* MoAl$_4$ (Cm, No. 8), Bi substituting for Al (site 1 of 7), 2.08% Bi doping: BLYP density of states within about 0.4 eV of the Fermi level 0.293 states/eV per atom
* Sc5As4S (I4/m, No. 87): r2SCAN density of states within about 0.4 eV of the Fermi level 0.237 states/eV per atom
* ordered ScTe0.5Se0.5 (R3m, No. 160), I on the Te site (I_Te), 25% I doping: r2SCAN density of states within about 0.4 eV of the Fermi level 0.593 states/eV per atom
* Ni3Ti-type TiPt3: vdW-DF3-opt1 density of states within about 0.4 eV of the Fermi level 0.563 states/eV per atom
* NbS (P-6m2, No. 187), Fe on the Nb site (Fe_Nb), 12.5% Fe doping: r2SCAN (remark: doubtful) density of states within about 0.4 eV of the Fermi level 0.570 states/eV per atom, spin polarisation near the Fermi level -9.69 %, net spin moment of the cell 3.565 μB, largest spin moment on one atom 3.153 μB
* TiAl7 (C2/m, No. 12), Nb on the Ti site (Nb_Ti), 1/9 substitution: r2SCAN (remark: doubtful) density of states within about 0.4 eV of the Fermi level 0.459 states/eV per atom
* Mg2Ir2Al (Immm, No. 71), neutral Mg vacancy (V_Mg), 30-site supercell: PBEsol density of states within about 0.4 eV of the Fermi level 0.450 states/eV per atom
* Zr3V2Ge3 (P63/mcm, No. 193), neutral vanadium vacancy (Vac_V), 32-site supercell: LDA density of states within about 0.4 eV of the Fermi level 0.661 states/eV per atom
* MgMnSn (P4/nmm, No. 129), Pb on the Sn site (Pb_Sn), 1/8 substitution: PBEsol density of states within about 0.4 eV of the Fermi level 0.653 states/eV per atom, spin polarisation near the Fermi level -22.47 %, net spin moment of the cell 18.79 μB, largest spin moment on one atom 2.573 μB
* Mg4Pd3 (R-3, No. 148): HSE06 (remark: doubtful) density of states within about 0.4 eV of the Fermi level 0.326 states/eV per atom
* Sc6ZrS8 (Fm-3m), neutral N interstitial, 30-atom cell: MS0 density of states within about 0.4 eV of the Fermi level 0.401 states/eV per atom
* TaNb3Se3S3 (Pm): WC density of states within about 0.4 eV of the Fermi level 0.470 states/eV per atom